At the r2SCAN level, MoRe (R3̄m) (remark: doubtful: it includes the strain energy of another functional's geometry) shows a relative energy E_rel (reference: Cmm2 structure) of 139.0 meV/atom.
At the LDA level, WMn (Pm-3m) (remark: not the ground state; doubtful: it includes the strain energy of another functional's geometry) shows a relative energy E_rel (reference: Cmm2 structure) of -60.40 meV/atom.